DFT results

Task: estimate the DFT-PBEsol result for Cd2HgZnTe4 (R3m).
Answer: bulk modulus 43 GPa

Task: estimate the DFT-PBEsol result for TiRuGa (P-62m, #189).
Answer: bulk modulus 194 GPa

Task: estimate the PET-OMAD-S (machine-learned potential) result for Zr2MoRu (Fm-3m).
Answer: bulk modulus 157 GPa

Task: estimate the MACE-MPA-0 (machine-learned potential) result for IrPdIn (C2/m, #12).
Answer: bulk modulus 162 GPa

Q: What does MACE-MPA-0 (machine-learned potential) give for HgZn4SSe4 (R3m)?
A: The bulk modulus is 54 GPa.

Task: estimate the DFT-PBEsol result for RaPbSeO6 (P312).
Answer: bulk modulus 85 GPa

Task: estimate the DFT-PBEsol result for RbCs$_2$OCl (P4/mbm, #127).
Answer: bulk modulus 18 GPa

Q: What does DFT-PBEsol give for MoAl (Fd-3m)?
A: The bulk modulus is 196 GPa.